Calculated properties

At the DFT-r2SCAN level, the Zr–Zr complex (Zr_Al–Zr_Al) in α-alumina [R3̄c] (charge-state-specific ground-state geometry) (remark: not checked against measurements) shows a relaxation volume for q = -1, E_F at the VBM of 26.8 Å³ and a relaxation volume in charge state -1 with the Fermi level at the conduction band minimum of 18.9 Å³.